DFT results

With MACE-MPA-0 (machine-learned potential), we obtain for tetragonal AuNbZr2 [P4/mmm, #123] a shear modulus (Hill average) of 34.25 GPa, a Young's modulus (Hill average) of 93.29 GPa, an elastic constant C11 of 168.6 GPa, an elastic constant C12 of 114.5 GPa, an elastic constant C13 of 84.63 GPa and an elastic constant C33 of 131.4 GPa. With MACE-MPA-0 (machine-learned potential), we obtain for CrMoCN [P3m1] a shear modulus (Hill average) of 158.2 GPa, a Young's modulus (Hill average) of 415.3 GPa, an elastic constant C11 of 551.9 GPa, an elastic constant C12 of 231.6 GPa, an elastic constant C13 of 266.8 GPa and an elastic constant C33 of 720.6 GPa. With GGA-PBEsol, we obtain for orthorhombic Bi2CuCsS4 [Cmcm, #63] a shear modulus (Hill average) of 21.08 GPa, a Young's modulus (Hill average) of 55.15 GPa and a Poisson's ratio (Hill average) of 0.308. With MACE-MPA-0 (machine-learned potential), we obtain for tetragonal ordered Ba2As0.5P0.5 [P4/mmm, #123] a shear modulus (Hill average) of 8.62 GPa, a Young's modulus (Hill average) of 23.43 GPa, an elastic constant C11 of 40.13 GPa, an elastic constant C12 of 27.57 GPa, an elastic constant C13 of 16.19 GPa and an elastic constant C33 of 50.39 GPa. Calculations on monoclinic CuYBaSe3 [P21/m, #11] with PET-OMat-S (machine-learned potential) yield a shear modulus (Hill average) of 21.57 GPa, a Young's modulus (Hill average) of 55.48 GPa, a Poisson's ratio (Hill average) of 0.286, a longitudinal speed of sound in a polycrystal of 3.685 km/s, a transverse speed of sound in a polycrystal of 2.017 km/s and an elastic Debye temperature of 221.8 K. With MACE-MPA-0 (machine-learned potential), we obtain for PbSbO2Cl [Cmcm] a shear modulus (Hill average) of 21.08 GPa, a Young's modulus (Hill average) of 55.68 GPa, a Poisson's ratio (Hill average) of 0.320, a longitudinal speed of sound in a polycrystal of 3.478 km/s, a transverse speed of sound in a polycrystal of 1.788 km/s and an elastic Debye temperature of 219.8 K. Calculations on cubic InTa4Se4S4 [F-43m, #216] with PET-MAD-S 1.6 (machine-learned potential) yield a shear modulus (Hill average) of 18.69 GPa, a Young's modulus (Hill average) of 51.11 GPa, an elastic constant C11 of 81.81 GPa, an elastic constant C12 of 55.20 GPa, an elastic constant C44 of 23.47 GPa and a Poisson's ratio (Hill average) of 0.367. Calculations on orthorhombic Ge2TiSiO8 [Pmmm, #47] with SevenNet-0 (machine-learned potential) yield a shear modulus (Hill average) of 124.9 GPa, a Young's modulus (Hill average) of 315.2 GPa, a highest zone-centre vibration of the computed cell of 817.3 cm⁻¹, an energy of mixing from GeSiO4 and GeTiO4 in the Pmmm structure of 4.456 meV/atom, a Poisson's ratio (Hill average) of 0.262 and a longitudinal speed of sound in a polycrystal of 8.743 km/s. Calculations on trigonal ZrHf7C3N5 [P3m1, #156] with PET-MAD-S 1.6 (machine-learned potential) yield a shear modulus (Hill average) of 150.2 GPa, a Young's modulus (Hill average) of 368.4 GPa, an elastic constant C11 of 445.3 GPa, an elastic constant C12 of 100.4 GPa, an elastic constant C13 of 103.2 GPa and an elastic constant C33 of 522.8 GPa. Calculations on GeBiTe3 [P-31m] with MACE-MPA-0+D3(BJ) (machine-learned potential) yield a shear modulus (Hill average) of 15.29 GPa, a Young's modulus (Hill average) of 39.64 GPa, an elastic constant C11 of 60.79 GPa, an elastic constant C12 of 18.99 GPa, an elastic constant C13 of 22.83 GPa and an elastic constant C33 of 43.93 GPa. With Stillinger-Weber (force field), we obtain for monoclinic Cd5ZnSe3Te3 [Pm, #6] a shear modulus (Hill average) of 24.43 GPa, a Young's modulus (Hill average) of 62.96 GPa, a Poisson's ratio (Hill average) of 0.289, a longitudinal speed of sound in a polycrystal of 3.765 km/s, a transverse speed of sound in a polycrystal of 2.052 km/s and an elastic Debye temperature of 219.9 K. With PET-OMAD-S+D3(BJ) (machine-learned potential), we obtain for triclinic InKIBr2 [P1, #1] a shear modulus (Hill average) of 3.54 GPa, a Young's modulus (Hill average) of 9.97 GPa, a highest zone-centre vibration of the computed cell of 164.3 cm⁻¹, an energy of mixing from KInI3 and KInBr3 in the R3 structure of 1.904 meV/atom, a Poisson's ratio (Hill average) of 0.406 and a longitudinal speed of sound in a polycrystal of 2.320 km/s. With PET-MAD-S 1.6 (machine-learned potential), we obtain for rhombohedral WNbTa2C3 [R3m, #160] a shear modulus (Hill average) of 109.9 GPa, a Young's modulus (Hill average) of 289.5 GPa, an elastic constant C11 of 447.3 GPa, an elastic constant C12 of 146.8 GPa, an elastic constant C13 of 183.2 GPa and an elastic constant C33 of 449.8 GPa. Calculations on Ta7NbC4 [P3m1] with PET-OMat-S (machine-learned potential) yield a shear modulus (Hill average) of 110.9 GPa, a Young's modulus (Hill average) of 286.7 GPa, an elastic constant C11 of 419.0 GPa, an elastic constant C12 of 118.3 GPa, an elastic constant C13 of 139.3 GPa and an elastic constant C33 of 442.2 GPa. With MACE-MPA-0 (machine-learned potential), we obtain for tetragonal AlCu2Ni [I-4m2, #119] a shear modulus (Hill average) of 58.29 GPa, a Young's modulus (Hill average) of 154.3 GPa, an elastic constant C11 of 183.3 GPa, an elastic constant C12 of 108.2 GPa, an elastic constant C13 of 137.9 GPa and an elastic constant C33 of 184.5 GPa. Calculations on BaRhIrSn2 [I-4m2] with PET-OMat-S (machine-learned potential) yield a shear modulus (Hill average) of 28.27 GPa, a Young's modulus (Hill average) of 72.94 GPa, an elastic constant C11 of 106.8 GPa, an elastic constant C12 of 39.07 GPa, an elastic constant C13 of 43.63 GPa and an elastic constant C33 of 66.84 GPa. Calculations on tetragonal GaAlCuLiSe4 [I-4, #82] with PET-MAD-S 1.6 (machine-learned potential) yield a shear modulus (Hill average) of 24.25 GPa, a Young's modulus (Hill average) of 62.98 GPa, a highest zone-centre vibration of the computed cell of 381.8 cm⁻¹, an energy of mixing from LiCuAl2Se4 and LiCuGa2Se4 in the I-42m structure of 0.804 meV/atom, a Poisson's ratio (Hill average) of 0.299 and a longitudinal speed of sound in a polycrystal of 4.332 km/s. Calculations on Rh2NiInB [P4/mmm] with HSE yield a shear modulus (Hill average) of 95.82 GPa, a Young's modulus (Hill average) of 249.2 GPa, an elastic constant C11 of 395.5 GPa, an elastic constant C12 of 132.8 GPa, an elastic constant C13 of 118.4 GPa and an elastic constant C33 of 347.8 GPa. Calculations on trigonal SnYSbO6 [P-31m, #162] with SevenNet-0 (machine-learned potential) yield a shear modulus (Hill average) of 51.28 GPa, a Young's modulus (Hill average) of 133.8 GPa, an elastic constant C11 of 232.3 GPa, an elastic constant C12 of 113.8 GPa, an elastic constant C13 of 74.23 GPa and an elastic constant C33 of 119.0 GPa. With EAM (force field), we obtain for Ta2WPt [Ama2] a shear modulus (Hill average) of 77.04 GPa, a Young's modulus (Hill average) of 206.7 GPa, a highest zone-centre vibration of the computed cell of 238.8 cm⁻¹, an energy of mixing from W3Pt and Ta3Pt in the Pm-3n structure of -14.90 meV/atom, a Poisson's ratio (Hill average) of 0.342 and a longitudinal speed of sound in a polycrystal of 4.266 km/s. With MACE-MPA-0 (machine-learned potential), we obtain for Pd5NiGeSi2 [Amm2] a shear modulus (Hill average) of 42.90 GPa, a Young's modulus (Hill average) of 118.0 GPa, a Poisson's ratio (Hill average) of 0.376, a longitudinal speed of sound in a polycrystal of 4.820 km/s, a transverse speed of sound in a polycrystal of 2.150 km/s and an elastic Debye temperature of 297.5 K. Calculations on rhombohedral SnCdO3 [R3c, #161] with SevenNet-0 (machine-learned potential) yield a shear modulus (Hill average) of 62.88 GPa, a Young's modulus (Hill average) of 165.2 GPa, an elastic constant C11 of 267.5 GPa, an elastic constant C12 of 136.2 GPa, an elastic constant C13 of 100.3 GPa and an elastic constant C33 of 172.7 GPa. Calculations on tetragonal ordered Ta0.75Nb0.25Ru [I4/mmm, #139] with MACE-MPA-0 (machine-learned potential) yield a shear modulus (Hill average) of 61.00 GPa, a Young's modulus (Hill average) of 167.3 GPa, a highest zone-centre vibration of the computed cell of 205.3 cm⁻¹, a Poisson's ratio (Hill average) of 0.371, a longitudinal speed of sound in a polycrystal of 4.709 km/s and a transverse speed of sound in a polycrystal of 2.129 km/s. Calculations on orthorhombic ordered In0.2Al0.8Sb [Imm2, #44] with MACE-MPA-0+D3(BJ) (machine-learned potential) yield a shear modulus (Hill average) of 23.38 GPa, a Young's modulus (Hill average) of 61.68 GPa, a Poisson's ratio (Hill average) of 0.319, a Vickers hardness (empirical estimate) of 3.530 GPa, a longitudinal speed of sound in a polycrystal of 4.367 km/s and a transverse speed of sound in a polycrystal of 2.251 km/s.